## Ag2CdBr4 (silver cadmium bromide) (Cmmm, no. 65)
r2SCAN+rVV10 results
calculated bandgap energy: 1.50 eV

## AgMgGaSe3 (silver magnesium gallium selenide) (Cc, no. 9)
HSE06 results
calculated bandgap energy: 2.14 eV

## Cu2GeTeSe2 (Imm2)
HSE06 results
calculated bandgap energy: 0.46 eV

## intermetallic Ca2Au4Ga3 (C2/m, no. 12)
r2SCAN results
calculated bandgap energy: 0.00 eV